Computed values

Q: What does r2SCAN+rVV10 give for initially clean amorphous HfO2 after adsorption of 10.0 HF/nm² (simulation cell with a 1.20 nm² cross-section parallel to the surface) (remark: a rebuilt layer, which a real surface needn't reach; one patch of a glass that a learned potential made)?
A: The number of broken back bonds in the cell is 7.

Q: What does r2SCAN+rVV10 give for Mo(110) with 14.3 × 10¹⁴ Cl atoms/cm² adsorbed onto its 0.5 ML (2×1) phase of threefold-hollow O (simulation cell with a 1.12 nm² cross-section parallel to the surface) (remark: a rebuilt layer, which a real surface needn't reach)?
A: The number of broken back bonds in the cell is 32.

Q: What does r2SCAN+rVV10 give for initially clean amorphous InGaZnO4 after adsorption of 0.9 HCl/nm² (simulation cell with a 1.16 nm² cross-section parallel to the surface) (remark: one patch of a glass that a learned potential made)?
A: The number of broken back bonds in the cell is 0.0.

Q: What does r2SCAN+rVV10 give for Br-adsorbed Cu(100) (θ = 11.8 Br/nm², initially adsorbate-free surface) (simulation cell with a 1.01 nm² cross-section parallel to the surface) (remark: a rebuilt layer, which a real surface needn't reach)?
A: The number of broken back bonds in the cell is 20.

Q: What does r2SCAN+rVV10 give for Si0.5Ge0.5(100)-(2×1), with one H on each dimer atom, after replacing 0.8 H per nm² by Cl (simulation cell with a 1.23 nm² cross-section parallel to the surface) (remark: one random arrangement of the alloy)?
A: The number of broken back bonds in the cell is 0.0.

Q: What does r2SCAN+rVV10 give for pristine rutile TiO2(110) after adsorption of 7.8 HBr/nm² (simulation cell with a 1.15 nm² cross-section parallel to the surface) (remark: sensitive to the slab's thickness)?
A: The number of broken back bonds in the cell is 0.0.

Q: What does r2SCAN+rVV10 give for hydroxylated α-Al2O3(0001) with 15.3 bridge-bonded OH per nm², in which 10.2 OH per nm² have been substituted by Br (simulation cell with a 1.37 nm² cross-section parallel to the surface) (remark: a rebuilt layer, which a real surface needn't reach)?
A: The number of broken back bonds in the cell is 10.

Task: estimate the r2SCAN+rVV10 result for a rearranged form of bare β-Ga2O3(010), after adsorbing 5.1 HCl per nm² (1.37 nm² cell) (remark: a rebuilt layer, which a real surface needn't reach).
Answer: number of broken back bonds in the cell 14

Task: estimate the r2SCAN+rVV10 result for initially bare Si(100), with buckled dimers (p(2×2)), after adsorbing 10.2 Cl per nm² (1.18 nm² cell) (remark: a rebuilt layer, which a real surface needn't reach).
Answer: number of broken back bonds in the cell 5

Task: estimate the r2SCAN+rVV10 result for the originally adsorbate-free (111) facet of bixbyite In2O3 after an uptake of 3.4 HF per nm² (simulation cell with a 1.78 nm² cross-section parallel to the surface) (remark: a rebuilt layer, which a real surface needn't reach).
Answer: number of broken back bonds in the cell 3

Task: estimate the r2SCAN+rVV10 result for H-adsorbed Al(110) (θ = 4.4 H/nm², initially adsorbate-free surface) (simulation cell with a 0.90 nm² cross-section parallel to the surface) (remark: a rebuilt layer, which a real surface needn't reach).
Answer: number of broken back bonds in the cell 6

Q: What does r2SCAN+rVV10 give for initially clean monoclinic ZrO2(-111) with 6.8 O per nm² each replaced by 2 Br (simulation cell with a 1.33 nm² cross-section parallel to the surface) (remark: a rebuilt layer, which a real surface needn't reach)?
A: The number of broken back bonds in the cell is 5.